Calculated properties

| Compound | Space group | System | Functional | Remark | Debye temperature from elastic constants [K] | expt. |
|---|---|---|---|---|---|---|
| Ni3Pd | P63/mmc, hexagonal | - | SevenNet-l3i5 (machine-learned potential) | - | 329.9 | - |
| In3GaAs4 | Pmm2, orthorhombic | - | MACE-MPA-0 (machine-learned potential) | - | 226.2 | - |
| CuAu-ordered InGaSb2 | - | - | WC | doubtful | 210.6 | - |
| nickel | Fm-3m, cubic | initial structure: fcc | DFT-LDA | - | 528.9 | Debye temperature = 456 K (calorimetric, specific-heat curve fitting) |
| In3GaAlSb5 | Cm, monoclinic | - | PET-MAD-S 1.6+D3(BJ) (machine-learned potential) | - | 215.7 | - |
| Al3P2As | P3m1 | - | DFT (PBE) | - | 475.2 | - |
| Sn3Si3N8 | Pm, monoclinic | - | PET-OMat-S (machine-learned potential) | - | 479.2 | - |
| K2MgO2 | Immm | - | DFT (PBE) | - | 315.4 | - |
| CoTiAl | I4mm, tetragonal | - | DFT (PBEsol) | - | 515.2 | - |
| SiGe | P-6m2, hexagonal | - | DFT-LDA | - | 466.3 | - |
| Ti2N2O | Cmc21, orthorhombic | - | DFT (PBEsol) | - | 415.1 | - |
| MnFePd | Cm | - | PET-OMat-S (machine-learned potential) | doubtful | 323.8 | - |